monoclinic HfO2 (space group P21/c), S on O's site next to S on O's site; DFT (r2SCAN) (remark: S_O–S_O(+6) may not be converged; the host may rearrange around S_O–S_O(+6); a level of S_O–S_O may be missing); transition level above valence band (+6/+4) 0.49 eV
E-Al<sub>18</sub>Cr<sub>2</sub>Mg<sub>3</sub>, (110)-oriented surface, terminated by a half-occupied layer of MgCr over 2 Al; DFT (r2SCAN); tensile surface stress averaged over directions 2.0 N/m
Bi<sub>2</sub>Sr<sub>2</sub>O<sub>7</sub> (space group Imma); DFT (r2SCAN); volume 15.2 Å³ per atom
MgCdSn2As4 (space group I-4), Al on Mg's site, in the growth that favours it most; r2SCAN+rVV10 with HSE06 band edges (remark: further charges may be stable); formation energy with Fermi level at valence band top (charge +1) -0.39 eV; formation energy with Fermi level at valence band top (charge 0) 0.44 eV
Pt<sub>3</sub>ZnO<sub>6</sub> (space group Cmmm), vacant zinc site (Va<sub>Zn</sub>); r2SCAN with HSE06 band edges (remark: further charges may be stable); transition level above valence band (0/-1) 0.05 eV; transition level below conduction band (0/-1) 1.18 eV; transition level above valence band (-1/-2) 0.19 eV; transition level below conduction band (-1/-2) 1.04 eV
Rh<sub>2</sub>BaF<sub>12</sub> (space group P-1); r2SCAN+rVV10; theoretical layer band gap 0.37 eV; theoretical layer least direct gap 0.39 eV
PdPoBr<sub>2</sub> (space group P2<sub>1</sub>/m); r2SCAN+rVV10; exfoliation energy 19.6 meV/Å²; exfoliation energy 67 meV/atom; layer ionisation energy 6.78 eV
Ca5Si4 (space group C2/m), (001) surface, ending in half a plane of Ca over CaSi; DFT (r2SCAN); work function 2.93 eV